r²SCAN molecular dynamics run on (-111) surface of monoclinic HfO₂, originally clean, then F-substituted (O replaced by 2 F, 10.7 per nm²), recoil ejection of HfF5 from the surface, kick along the outward normal to the group HfF5 as a whole with ligands that it shared with its neighbours, which has 2 Hf-F and 3 F-Hf bonds to the surface and whose Hf lies 1.89 Å below the highest atom, 1.31 nm² cell at 0 K, one trajectory after a recoil of 8.789 eV, the departing fragment being the kicked atoms with any ligands that hung on them, less any that have broken away (remark: may be off, as the trajectory didn't conserve energy well) finished: force pulling the departing fragment back (at 23.04 fs) = 5.20 eV/Å, force pulling the departing fragment back (at 47.04 fs) = 4.42 eV/Å, force pulling the departing fragment back (at 80.04 fs) = 2.92 eV/Å, force pulling the departing fragment back (at 121.62 fs) = 2.07 eV/Å, force pulling the departing fragment back (at 177.3 fs) = 0.77 eV/Å, force pulling the departing fragment back (at 242.74 fs) = 0.99 eV/Å
r²SCAN+rVV10 run on amorphous Nb2O5, reaction Nb-O + H2 → Nb-H + H-O of one molecule with one Nb-O bond, at one 2 Å bond picked as typical, with the attacked Nb bonded to 6 O, and the leaving O to 2 Nb at an angle of 163° to the bond (remark: a learned potential made the glass; other bonds change too; reducing the cations instead may be far more favourable; the attacked bond doesn't fully break) finished: zero-point correction to the reaction energy (from the free gas and the empty glass) = 0.25 eV
r²SCAN+rVV10 run on hydrogenated amorphous SiCN with 21 atomic percent hydrogen (simulated as Si₄₆N₃₂C₂₆H₂₈), reaction Si-H + HBr → Si-Br + H2 of one molecule with one Si-H bond, attack at a single representative 1.5 Å bond, on a four-coordinate Si with H at 1.50 Å and C at 1.78, 1.82 and 1.97 Å, departing H bound to 1 Si (remark: the glass is a bond-switching model; this glass's gap and easiest reactions may be those of defects) finished: zero-point correction to the energy of the molecule beside the bond before it reacts (relative to the free gas and the empty glass) = 0.05 eV, zero-point correction to the reaction energy (from the free gas and the empty glass, with the by-product removed to the gas) = -0.09 eV
PBEsol on r²SCAN geometries run on RuTi [Pm-3m, no. 221], Sc diffusion via vacancies, substitutional on the Ti site, paired with V_Ti (remark: not checked against measurements; an upper bound; activation energies built on it missed their lab check) finished: migration barrier (in all three dimensions) = 2.59 eV, top of the highest hop in which the guest moves (above the lowest guest-vacancy pair) = 2.15 eV
r²SCAN + harmonic transition-state theory run on interface-adjacent O vacancy for o-HfO₂(100) on a-Al₂O₃, 0.7 Å into the amorphous Al2O3 from interface 1, total charge +1, reaction: H in the O vacancy → the vacancy + H on a nearby anion (remark: one path at one site in one model; an end point may not be fully relaxed; only H's modes are counted, with one too many at the saddle; no tunnelling; not checked against measurements) finished: kinetic isotope effect on the forward rate, hydrogen over deuterium (at 125 °C) = 0.5, kinetic isotope effect on the forward rate, hydrogen over deuterium (at 400 °C) = 0.7
r²SCAN+rVV10 on rescaled r²SCAN geometries run on TiB2 [P6/mmm], F trapped at a vacancy of Ti, F next to 1 B, including the vacancy's formation, F taken from F2 gas, removed Ti referred to the pure element (remark: not checked against measurements) finished: solution energy (without zero-point energy) = 5.87 eV, solution energy (with zero-point energy from r2SCAN) = 5.91 eV
rev-vdW-DF2 run on reaction CuI* + Al* → AlI* + Cu* on Al/Cu-terminated η2-CuAl(001) (axes b < c < a) finished: Cu-I distance in the transition state (breaking bond) = 3.56 Å, I-Al distance in the transition state (forming bond) = 3.33 Å, magnitude of the transition state's imaginary frequency (rigid slab) = 34 cm-1, net Bader charge on the adsorbate in the transition state = -0.97 e, zero-point correction to the forward barrier = -0.01 eV
TASK on r²SCAN geometries run on bulk BP (F-43m) in which 1.56% of the boron sites are occupied by beryllium (impurity density 6.7×10²⁰ cm⁻³), periodic neutral impurities, r2SCAN lattice of the undoped host, spin-orbit coupling neglected (remark: not checked against measurements) finished: number of free holes per dopant = 1
HISS run on wurtzite gallium nitride [P6₃mc, no. 186], B_Ga-Be_Ga, total magnetization (μB): 1 for q = 0, 0 for q = -1 (remark: the pair isn't bound at some charges; this method missed its lab check) finished: transition level above valence band (0/-1) = 1.44 eV, transition level below conduction band (0/-1) = 2.62 eV
PBE0-D3(BJ) on r²SCAN+rVV10 geometries run on glassy As₂Se₃, reaction Se-Se + HF → Se-F + H-Se of one molecule with one Se-Se bond, one selected 2.35 Å bond with a low TS, the attacked Se bonded to 1 Se and 1 As, the leaving Se bonded to 1 Se and 1 As at 92° to the bond (remark: a learned potential made the glass; the attacked bond doesn't fully break) finished: calculated gap of the cell at Γ (in the product) = 2.58 eV
HSE06 run on F dopant at the O site of amorphous In-Ga-O with cation ratio In:Ga = 1:1, average of 3 substituted O sites with 2 In and 1 Ga neighbors (remark: a learned potential made the glass; not checked against measurements; some sites trap no further electrons; some of its traps are shallow in r2SCAN, and may ionise in a larger cell) finished: transition level below conduction band (+1/-1) = -0.66 eV
HSE06 run on β-gallium oxide, Li_Ga-Hᵢ, charge +1, spin 1, on the Ga site with 4 O at a mean 1.84 Å, about Cs symmetry, nucleus: H with 1 O at 0.97 Å, part of the defect, 3.39 Å from the atom with the most spin finished: isotropic ¹H hyperfine coupling a = -0.25 MHz, axial ¹H hyperfine coupling b (A∥ = a + 2b) = 1.11 MHz, net spin on the atom (in its Voronoi cell) = 0.000 electrons
HSE06 + transition-state theory with a kT/h prefactor run on a Ge dangling bond (backed by two Ge and one Si) near the interface of SiO2 on relaxed Si0.25Ge0.75(001), 0.5 Å into the Si0.25Ge0.75 from interface 2, total charge 0, reaction: Ge-H + H2O → Ge-OH + H2 (remark: one path at one site in one model; the products have a lower arrangement; not checked against measurements) finished: log10 of the zero-point-corrected reverse rate per second (at 125 °C) = 2.1, log10 of the zero-point-corrected reverse rate per second (at 400 °C) = 6.7
transition-state theory on RPBE//r²SCAN+rVV10 run on clean GaSb(110), reaction H2O(g) → OH* + H* (dissociative adsorption; OH goes to the Ga atom and H to the Sb atom) at two bonded surface atoms (bare Ga and bare Sb), 1.58 nm² cell (remark: r2SCAN+rVV10 missed its lab check on barriers) finished: log10 of the rate of crossing the barrier in s⁻¹ (from the gas at 1 Torr, per free site, 400 °C) = -4.8, log10 of the rate of crossing the barrier in s⁻¹ (from the gas at 1 Torr, per free site, 550 °C) = -3.4, log10 of the rate of crossing the barrier in s⁻¹ (from the gas at 1 Torr, per free site, 700 °C) = -2.3, log10 of the rate constant of crossing the barrier in s⁻¹ (from the adsorbed state, 400 °C) = 3.6, log10 of the rate constant of crossing the barrier in s⁻¹ (from the adsorbed state, 550 °C) = 5.3
rev-vdW-DF2 run on bare Al(111), band of the antisymmetric C-H stretch of CH3 bonded to Si (6 modes per cell) at the reacting site before the step SiMe3* → SiMe2* + Me* (earlier: SiMe3(NMe2) dissociates at its bond to NMe2), 1.1 nm² cell (remark: not checked against measurements) finished: infrared intensity (per cell, field normal to the surface) = 26 km/mol
rev-vdW-DF2 run on Mo(CH3C(CH2)(CH3)N)((CH3)3CN) adsorbed on Mo/Si-terminated tetragonal MoSi2(110) finished: net Bader charge on the adsorbate = -1.42 e, work function change on adsorption (one adsorbate per 1.61 nm²) = -0.67 eV, highest harmonic wavenumber of the adsorbate = 3006 cm-1
rev-vdW-DF2 run on the reaction Ru(acac)3* → Ru(CH3C(O)CC(CH3)O)(acac)2* + H* on Al-terminated RuAl(100) precovered with 11.2 H per nm², 1.61 nm² cell, acac: acetylacetonate (remark: this method missed its lab check on clean surfaces' barriers; the barrier may be far too high, as the path may not begin at the reactant's lowest pose; any barrier to entering the layer is left out) finished: energy of the transition state relative to the gas-phase reactant = -2.70 eV
RPBE-D3(0) on r²SCAN+rVV10 geometries run on one Ar atom on free-standing graphene with a trivacancy, at the vdW adsorption minimum finished: net spin moment = 1 μB
r²SCAN+rVV10 run on 18.6 Cl/nm² adsorbed on the initially bare 4H-SiC (11-20) surface, removal of one surface atom as SiCl3(g), cell area 1.07 nm² (remark: not checked against measurements; a rebuilt layer, which a real surface needn't reach; an upper bound) finished: removal energy (at the easiest site found, with any ligands taken from the surface) = 0.74 eV
r²SCAN on HSE06 geometries run on HZO [Pc, no. 7], C_O-Sc_Hf, polar orthorhombic phase, Hf and Zr in alternate (001) planes, charge +2, spin 1/2, on the O site with 1 Hf and 2 Zr at a mean 2.11 Å, about C1 symmetry, nucleus: Zr with 7 O at 2.09 to 2.26 Å, 3.21 Å from the atom with the most spin (remark: the sign means little, as η is near 1) finished: quadrupole coupling eQVzz/h of ⁹¹Zr = 20.4 MHz
HSE06 run on α-alumina [R-3c, no. 167], point defect Ge_Al, total magnetization (μB): 0 for q = +1, 1 for q = 0 (remark: one charge is never the lowest (negative U); such barriers missed their lab check, and real ones can be far lower) finished: Marcus capture barrier (electron capture at charge +1) = 0.00 eV, Marcus capture barrier (hole capture at charge 0) = 1.91 eV
RPBE run on single In adatom at an A step (with a square microfacet) of Re(0001) finished: energy at the step's foot relative to the terrace = -0.570 eV
r²SCAN+rVV10 with HSE06 band edges run on Ge₄SSe₃ [P-1, no. 2], point defect Mg_Ge, chemically ordered alloy, 2i position bonded to 1 sulfur and 2 selenium atoms at 2.53 Å on average, referenced to the pure elemental phases (remark: not checked against measurements) finished: formation energy with Fermi level in mid gap = -1.82 eV, most stable charge with Fermi level in mid gap = 0.00 e
RPBE//rev-vdW-DF2 run on the reaction Pt(CH3)2(CO)2(g) + 1/3 H2(g) → Pt(s) + 1/3 C2H4(g) + 2 CO(g) + 4/3 CH4(g) (remark: this method missed its lab check, putting depositions too far uphill) finished: electronic reaction energy = 0.11 eV, reaction free energy with each gas at 1 bar (200 °C) = -1.35 eV, reaction free energy with each gas at 1 bar (300 °C) = -1.64 eV, reaction free energy with each gas at 1 bar (400 °C) = -1.91 eV